Computed values

## BaY2O2 (space group I4/mmm)
r²SCAN results
lattice constant a: 3.979 Å
lattice constant c: 18.41 Å
density: 3.954 g/cm³
mean distance to the nearest neighbour: 2.586 Å
shortest distance between two atoms: 2.238 Å

## Ir3SeSTe4 (space group Cm)
LDA results
remark: doubtful: it includes the strain energy of another functional's geometry
energy of mixing from Ir3Se2Te4 and Ir3S2Te4 in the C2/m structure: 0.724 meV/atom